We ran DFT (r2SCAN) on InAl5N6 (P3m1) (-3% biaxial strain in the (0001) plane, other dimensions held) and found that its hole effective mass (harmonic mean over directions) is 0.810 m_0 and its average of the two in-plane principal stresses (tension taken as positive) is -16.48 GPa. We ran DFT (r2SCAN) on rutile-type TaO2 (under biaxial strain of -1.2% in the (110) plane) and found that its DOS within ~0.2 eV of EF is 0.340 states/eV per atom, its ΔE vs. the undeformed cell is 7.709 meV/atom and its average of the two in-plane principal stresses (tension taken as positive) is -8.668 GPa. We ran SevenNet-0 (machine-learned potential) on Zr4CuIn3 (P4/mmm, no. 123) and found that its lowest zone-center optical phonon frequency (negative if imaginary) is 44.83 cm⁻¹. When Y5N (R-3m, no. 166) is calculated with DFT-PBEsol, the DOS within ~0.2 eV of EF is 1.031 states/eV per atom, the Voigt–Reuss–Hill shear modulus is 27.82 GPa, the isotropic Young's modulus in the Voigt–Reuss–Hill (VRH) scheme is 71.57 GPa, the elastic modulus C11 is 115.8 GPa, the elastic modulus C12 is 40.50 GPa and the elastic modulus C13 is 19.20 GPa.